compound; case; theory; remark; result
In-Ga-Zn oxide (amorphous, 2:1:3 metal atomic ratio); "Zn atom (bonded to 5 O; to 4 O without the defect; 2.91 Å from the defect) at interstitial H (charge -1; as a hydroxyl; nearest metals Zn at 2.5 Å, Zn at 2.6 Å, In at 2.7 Å, In at 2.9 Å and Zn at 2.9 Å)"; DFT-r2SCAN; "such values missed their lab check; a learned potential made the glass; it may ionize in a larger cell; metals trap two of the electrons, and in HSE06 such forms are almost never as stable as charge +1"; "⁶⁷Zn quadrupole coupling C_Q (eQV_zz/h) 21.0 MHz; electric field gradient asymmetry parameter 0.17"
InGaZnO₄ (amorphous, quench rate = 3 K/ps); "H atom (neighbours Ga at 1.59 Å (which has 3 O), Zn at 1.84 Å (4 O); nearest O at 2.49 and 2.59 Å) at an O vacancy holding one H (charge -1; as H on metal; the missing O was bonded to 2 Ga and 2 Zn; nearest metals Zn at 1.3 Å, Zn at 1.6 Å, Ga at 2.3 Å, In at 2.8 Å and Ga at 3.2 Å)"; HSE06 on r2SCAN geometries; "such values missed their lab check, which had only other elements; a learned potential made the glass; it may ionize in a larger cell; metals trap two of the electrons, and in HSE06 such forms are almost never as stable as charge +1"; "C_Q(²H) 0.088 MHz; electric field gradient asymmetry parameter 0.05"